Calculated properties

| Compound | Space group | Case | Method | Remark | Isotropic ¹¹⁵In hyperfine coupling a [MHz] | Axial ¹¹⁵In hyperfine coupling b (A∥ = a + 2b) [MHz] |
|---|---|---|---|---|---|---|
| bixbyite diindium trioxide | No. 206 | defect pair of Al substituting for In and Mg substituting for In, charge 0, spin 1/2, on the In site with 6 O at a mean 2.18 Å and the In site with 6 O at a mean 2.19 Å, about C1 symmetry, nucleus: In with 6 O at 2.10 to 2.28 Å, 4.67 Å from the atom with the most spin | r²SCAN on HSE06 geometries | a lower, rearranged state exists; the isotropic part lacks core polarization | -71.6 | 3.64 |